With r²SCAN, we obtain for a free-standing wire, 1.24 nm across and running along [111], of cubic Nb (space group Im-3m) (19-atom repeat unit) (remark: magnetic here, unlike the bulk, perhaps spuriously; functionals differ widely on its moments) a density of states at the Fermi level of 1.04 states/(eV atom).
Calculations on a tetragonal Al3Ti(211) slab (space group I4/mmm) (outer planes as cut: Ti/Al/Al/Al at depths of 0.0/0.4/0.8/1.3 Å, axes: 3.8 × 3.8 × 8.6 Å) with rev-vdW-DF2 (remark: not checked against measurements) yield a γ_surf (at mid-range chemical potentials) of 2.32 J m-2, a γ_surf (Al-poor limit) of 2.22 J m-2 and a γ_surf (Al-rich limit) of 2.41 J m-2.
Calculations on Si randomly substituted for Ta in cubic TaN (space group Fm-3m) (concentration 12% on the tantalum sublattice, 5.8 per 100 sites overall) with r2SCAN on PBEsol geometries (remark: the perfect host distorts too; many defects may have changed form on relaxing) yield a density of states at the Fermi level of 0.27 states/(eV atom).
With rev-vdW-DF2 on r2SCAN+rVV10 geometries, we obtain for one Rh adatom on unsupported monolayer 1H-MoS2 with both S sites of one vertical column occupied by O (remark: the same calculation in r2SCAN+rVV10 missed its lab check; a site away from the opening is lower) a −ΔE_ads at the most stable site, relative to the free atom of 2.89 eV and an energy of the lowest-energy site referenced to the adatom on the pristine sheet of 0.40 eV.
With r2SCAN+rVV10, we obtain for (1-ethyl-1,4-cyclohexadiene)(ethylbenzene)ruthenium adsorbed on a full inhibitor layer of acetylacetone (enol) (bound by Hacac → C5H7O2* + ½ H2; 3.4 per nm²) on bare TiN(100) (1.78 nm² cell) a minimum distance between hydrogen atoms of the molecule and hydrogen atoms of the inhibitors of 2.13 Å, a height of the precursor Ru atom above the topmost heavy atom of the undisturbed layer of 4.0 Å and a net Bader charge of the adsorbed molecule of -0.01 e.
Calculations on an isolated neutral Zr–Au atom pair (lowest state identified, spin-unrestricted SCF) with scalar-relativistic Hartree-Fock (remark: unlike r2SCAN's) yield a N_α − N_β at R = 0.4 Å of 5, a N_α − N_β at R = 0.45 Å of 5 and a N_α − N_β at R = 0.8 Å of 3.
Calculations on an isolated neutral He–Al atom pair (lowest state identified, spin-unrestricted SCF) with scalar-relativistic r2SCAN yield a N_α − N_β at R = 0.25 Å of 3, a N_α − N_β at R = 0.3 Å of 3, a N_α − N_β at R = 0.35 Å of 3, a N_α − N_β at R = 0.4 Å of 3, a N_α − N_β at R = 0.45 Å of 1 and a N_α − N_β at R = 0.5 Å of 1.
Calculations on Fe on Si's site in α-quartz SiO2 (space group P3221) (net spin 5 μB at charge -1 and 4 μB at charge -2) with HISS (remark: this method missed its lab check) yield a trap level E_t − E_v (-1/-2) of 7.51 eV and a trap depth E_c − E_t (-1/-2) of 1.46 eV.
With HSE06 on r2SCAN geometries, we obtain for interstitial Mg at the perfect basal screw dislocation in GaN (space group P63mc) (Burgers vector 1/3⟨11-20⟩, line along ⟨11-20⟩, core structure: shuffle set, in the middle of a six-membered ring, one defect per 12.7 Å of line) (remark: not checked against measurements) a ground-state charge of the core-segregated defect with E_F at the middle of the band gap of 0.00 e, a lowest-formation-energy charge state in the bulk crystal, E_F at midgap of 2 e, a charge transition level ε(+2/+1) at the dislocation core, relative to the bulk VBM of 1.44 eV and a charge transition level ε(+1/0) at the dislocation core, relative to the bulk VBM of 1.59 eV.
With PBEsol at r2SCAN's lattice, we obtain for a defect pair of chlorine on the oxygen site and carbon on the oxygen site (Cl_O–C_O) in m-ZrO2 (charge +3, at a 3-fold site of O, C1 symmetry, local vibrational mode: the only one, mainly a stretch of O-C) (remark: its lab check passed, but had no case like this) a harmonic vibrational frequency of 915 cm-1.
Calculations on an ordered monolayer of the phosphonic acid C18H39O3P (R-PO(OH)2 → RPO3* + H2, R = octadecyl) on bare Mo(110) with optB88-vdW on rev-vdW-DF2 geometries (remark: not checked against measurements; a small difference, which magnifies errors) yield a reaction energy ΔE_r per molecule inserted into the monolayer (from 3.58 to 4.09 molecules/nm², negative if downhill) of -5.0 eV and a reaction energy ΔE_r per molecule inserted into the monolayer (from 4.09 to 4.77 molecules/nm², negative if downhill) of -5.1 eV.
With r²SCAN, we obtain for an O atom (bonded to 2 In and 1 Ga; 3.40 Å from the defect) at an O vacancy (charge 0; the missing O was bonded to 2 In and 1 Ga; nearest metals Ga at 1.6 Å, In at 2.2 Å, In at 2.6 Å, Ga at 3.0 Å and In at 3.6 Å) in amorphous In-Ga-O with In:Ga = 3:1 (remark: not checked against measurements; a learned potential made the glass; with the core hole its sign may differ) an initial-state O 1s binding energy relative to the average for oxygen in the defect-free film of 0.04 eV and an O 1s binding energy shift in the initial-state approximation, relative to the same atom without the defect of 0.10 eV.
With GGA-PBEsol, we obtain for sodium on the gallium site (Na_Ga) in zinc-blende GaAs (space group F-43m) (net charge -2 e) (remark: its small supercell probably lowers the symmetry) a sodium–arsenic distance for the 4 closest arsenic neighbors of 2.59 Å.
Calculations on a C3≡Si• dangling bond near the SiO2/4H-SiC(11-20) interface (0.8 Å into the 4H-SiC from interface 2, total charge +1, reaction: Si-H + H on an anion → bare Si + H2) with HSE06 + transition-state theory with a kT/h prefactor (remark: one path at one site in one model; the H2 is bound to the site; this method missed its lab check) yield a log10 of the zero-point-energy-corrected forward reaction frequency in Hz (s⁻¹) at 125 °C of 1.5 and a log10 of the zero-point-energy-corrected forward reaction frequency in Hz (s⁻¹) at 400 °C of 6.4.
With PBEsol on r2SCAN geometries, we obtain for ruthenium hopping between interstitial positions in hexagonal MoP (space group P-6m2) (remark: not checked against measurements) an activation energy for migration within the (001) plane of 1.61 eV, an activation energy for migration in three dimensions of 1.83 eV and a solution energy at the highest saddle point, relative to bulk Ru of 7.21 eV.
Calculations on phosphorus on the oxygen site (P_O) in rutile SnO2 (space group P42/mnm) (defect charge +5, off-center P resembling an interstitial next to a vacancy, scattering by free carriers excluded, 1e20 defects per cm³, mean over crystal directions) with r2SCAN + T-matrix and Boltzmann transport (remark: this method missed its lab check on dopants that give free carriers; the defect's scattering is probably a little low; its structure depends on the supercell's size) yield a lattice thermal conductivity (T = 300 K, boundary mean free path Λ_b = 20 nm) of 7.02 W m⁻¹ K⁻¹, a lattice thermal conductivity (T = 300 K, boundary mean free path Λ_b = 100 nm) of 9.88 W m⁻¹ K⁻¹ and a lattice thermal conductivity (T = 300 K, boundary mean free path Λ_b = 1000 nm) of 13.4 W m⁻¹ K⁻¹.
With HSE06, we obtain for chromium on the silicon site (Cr_Si) in β-Si3N4 (charge -1, spin 3/2, about Cs symmetry, nucleus: Si with 4 N at 1.68 to 1.75 Å, 3.01 Å from the atom with the most spin) a spin density integrated over the atom's Voronoi cell of 0.006 electrons, a s contribution to the site's PAW-sphere spin magnetisation of 0.002 electrons, an integrated p spin density inside the atomic PAW sphere of 0.003 electrons and a d-projected spin magnetization within the atom's PAW sphere of 0.002 electrons.
Calculations on hexagonal ZnO (space group P63mc) (B4 structure, tensile axis ∥ [2-1-10], uniaxial stress state) with r²SCAN yield a strain perpendicular to both the pulling direction and [0001] at 15% axial extension of -8.1 %, a strain perpendicular to both the pulling direction and [0001] at 17.5% axial extension of -9.9 %, a strain perpendicular to both the pulling direction and [0001] at 18.8% axial extension of -11.0 % and a strain perpendicular to both the pulling direction and [0001] at 20% axial extension of -12.2 %.
Calculations on the reactant complex of the gas-phase insertion Pt(MeCp)(CH3)3 + SiH2 → Pt(SiH2CH3)(MeCp)(CH3)2 (calculated as a singlet) with ωB97X-D3(BJ) yield an interatomic distance R(Pt-C) for the bond cleaved during the reaction of 2.07 Å, a Mayer bond order of the reaction's scissile Pt–C bond of 0.95, a Pt–Si distance (bond formed in the reaction) of 2.93 Å, a platinum-silicon bond order from Mayer analysis for the bond that the reaction forms of 0.27, a Si–C distance (bond formed in the reaction) of 2.97 Å and a silicon-carbon bond order from Mayer analysis for the bond that the reaction forms of 0.06.
With r²SCAN, we obtain for interstitial H near the SiO2/Si0.75Ge0.25(001) interface, with the Si0.75Ge0.25 strained to Si (0.9 Å into the Si0.75Ge0.25 from interface 2, bonded to 2 Si at charge +1, bonded to 1 Si at charge -1, Fermi level at the VBM of Si0.75Ge0.25, against H2 molecules) (remark: one site in one model; not checked against measurements) a defect formation energy E_f for q = +1 of 0.90 eV, a defect formation energy E_f for q = 0 of 1.38 eV and a defect formation energy E_f for q = -1 of 1.62 eV.
Calculations on a defect pair of a nitrogen vacancy and aluminum on the silicon site (V_N–Al_Si) in sinoite (Si2N2O) (charge -1, spin 1/2, about C1 symmetry, nucleus: Si with 1 O at 1.63 Å and 3 N at 1.70 to 1.72 Å, 5.81 Å from the atom with the most spin) with HSE06 (remark: the isotropic part lacks core polarization) yield an isotropic HFCC of ²⁹Si of -25.2 MHz and an anisotropic part b of the silicon-29 hyperfine interaction (where A∥ = a + 2b) of -2.07 MHz.
Calculations on the gas-phase oxidative addition MoCp(CO)(NO) + NH3 → MoH(NH2)Cp(CO)(NO) with PW6B95-D3(BJ)//ωB97X-D3(BJ) (ωB97X-V for some structures) (remark: the same calculation in ωB97M-V missed its lab check on activation energies) yield a H(TS) − H(separated reactants) at 298 K on the singlet (S = 0) surface of 11.6 kJ mol⁻¹.
Calculations on one Co atom on a perfect, vacancy-free 1T-SnS2 ML sheet (freestanding) with rev-vdW-DF2 on r2SCAN+rVV10 geometries (remark: the same calculation in r2SCAN+rVV10 missed its lab check) yield a −ΔE_ads at the most stable site, relative to the free atom of 4.48 eV and an energy of the transition state for crossing the sheet, with the free atom as zero of -2.42 eV.
Calculations on the gas-phase dissociation Ta(NtBu)(NEt2)⁺ (rearranged) → Ta(NEt2) + NtBu⁺ (rearranged) with ωB97M-V//ωB97X-D3(BJ) (remark: not checked against measurements) yield an energy change on dissociation at 0 K of 6.00 eV.
Calculations on a surface Si atom (bonded to 4 Co and 2 Si, and to Ta of the adsorbate; 1.5 Å below the adsorbate-free surface's top heavy atom) beside reacted TaCl5 (split into Cl3Ta (on Co and Si), Cl (on Si) and Cl (on Co and Si)) on CoSi2(111) (bare, Si-Co-Si termination) (coverage = 0.91/nm2) with r2SCAN on r2SCAN+rVV10 geometries (remark: other products may be lower) yield a ground-state Bader charge of Si of 0.35 e and a Bader charge on Si in the core-hole state, including the charge of the hole of -0.58 e.
With r2SCAN ΔSCF on r2SCAN+rVV10 geometries, we obtain for a C atom (bonded to 3 H and C; 3.3 Å above the adsorbate-free surface's top heavy atom; one of 3 alike) of intact adsorbed Si(OEt)4 on clean (110) surface of RuAl (coverage = 1.00/nm2) (remark: not checked against measurements; at best metastable, as a reacted form is lower) a core-level C 1s binding-energy shift (relative to C bonded to 3 H and C in gaseous Si(OEt)4, after adding the adsorbate-free surface's work function) of -0.87 eV, an initial-state part of the C 1s shift (relative to C bonded to 3 H and C in gaseous Si(OEt)4, after adding the adsorbate-free surface's work function) of 1.36 eV and a final-state (screening) part of the C 1s shift (relative to C bonded to 3 H and C in gaseous Si(OEt)4, after adding the adsorbate-free surface's work function) of -2.23 eV.
Calculations on the gas-phase dissociative electron attachment e⁻ + GaCl3(OMe2) → GaCl2(OMe2)⁻ (as loosely held pieces) + Cl with ωB97M-V//ωB97X-D3(BJ) (remark: not checked against measurements) yield a 0 K thermochemical threshold energy of 1.77 eV.
With r²SCAN, we obtain for a Zn atom (bonded to 4 O; 2.59 Å from the defect) (the higher in coupling of 2 such) at interstitial H (charge -1; as a hydroxyl; nearest metals Zn at 2.3 Å, Zn at 2.3 Å, In at 2.5 Å, Zn at 2.6 Å and Zn at 2.6 Å) in amorphous In-Zn-O with In:Zn = 1:5 (remark: such values missed their lab check; a learned potential made the glass; it may ionize in a larger cell; metals trap two of the electrons, and in HSE06 such forms are almost never as stable as charge +1; includes a lasting rearrangement of the glass) a ⁶⁷Zn NMR quadrupolar coupling parameter C_Q of 29.5 MHz and a η (EFG) of 0.57.
Calculations on the gas-phase dissociative electron attachment e⁻ + LaO(OH) → LaO⁻ + OH with CCSD(T)//ωB97X-D3(BJ) (remark: not checked against measurements) yield a 0 K thermochemical threshold energy of 3.63 eV.
With scalar-relativistic r2SCAN, we obtain for an isolated neutral Mg–Sb atom pair (lowest state identified, spin-unrestricted SCF) a N_α − N_β at R = 2 Å of 1, a N_α − N_β at R = 2.2 Å of 1, a N_α − N_β at R = 2.4 Å of 1 and a N_α − N_β at R = 2.6 Å of 3.
With r²SCAN, we obtain for complex of one Al atom on an Zr site and one Zr vacancy in tetragonal Al3Zr (space group I4/mmm) (D0₂₃ structure) (remark: not checked against measurements; a lower path may exist; an unusually large prefactor, for which the harmonic approximation is untested) a harmonic TST attempt frequency (Vineyard) for hops along c of 2800 THz.
With HSE06, we obtain for intralayer B interstitial in free-standing monolayer 2H-MoS2 (remark: the same atoms are lower as another defect; not checked against measurements) a binding energy of the free neutral atom to the sheet (positive if bound) of 2.55 eV.